We ran TASK on NaGaS2 in I-42d (on the lattice of AgGaS2) (remark: doubtful) and found that its reciprocal of the direction-averaged inverse hole effective mass is 1.016 m_e.